DFT results

| formula | space group | system | method | remark | mean electron effective mass [electron masses] |
|---|---|---|---|---|---|
| BiAg$_{2}$GaS$_{4}$ | I$\bar{4}$ | - | DFT-PBEsol | doubtful | 0.51 |
| Zr$_{2}$PtS$_{3}$Se$_{3}$ | P3m1 | - | TASK | - | 0.65 |
| Zr$_{2}$Co$_{2}$BiSb | P$\bar{4}$m2 | 1/1 SL | PBEsol+U | doubtful | 1.32 |
| Zn$_{3}$InAlSe$_{3}$S$_{3}$ | P1 | - | r2SCAN+D4 | - | 0.21 |
| SnZn$_{4}$Se$_{5}$ | I$\bar{4}$m2 | - | TASK | - | 0.66 |
| Ti2Pd2GeSi | R3m | - | DFT-r2SCAN | - | 1.18 |
| Ba$_{3}$SrAsBiO | Imm2 | - | HISS | - | 0.25 |
| CsKLi$_{2}$S$_{2}$ | P4mm | - | DFT-r2SCAN | - | 0.41 |
| Ca2LaAgF8 | I4/mmm | - | DFT-PBEsol | - | 0.62 |
| Ga$_{2}$Al$_{2}$As$_{3}$Bi | Fmm2 | - | HLE16 | - | 0.04 |
| MgCd2Zn2O5 | R3m | - | HISS | - | 0.30 |
| MnZrF$_{6}$ (manganese hexafluorozirconate) | R$\bar{3}$ | - | DFT (LDA) | doubtful | 1.68 |